Crystal  System  Functional  Remark  Gibbs free energy of activation ΔG‡ at 25 °C for the greatest climb from the reactants or any previously reached minimum [kJ/mol]  log10(k_Eyring/s⁻¹) per bond at 25 °C with 1 mol/L etchant
Ge-Ge bond-breaking attack of OH⁻(aq) on the GeH(GeH₃)F-GeH₃ cluster model of germanium  microsolvated by 3 extra waters, 1 mol/L etchant, associative route  r2SCAN-D4/SMD//B3LYP-D4  this method missed its lab check; ωB97M-V's barriers for Ge and SiGe are far above those from measured etch rates  69.3  0.6
Si(OSiH₃)(OH)₂-OSiH₃ + NH₂OH(aq) (Si–O cleavage, attack via the etchant's O, SiO₂ cluster model)  microsolvated by 3 extra waters, 1 mol/L etchant, associative route  ωB97M-V/C-PCM//B3LYP-D4  this method missed its lab check  97.7  -4.3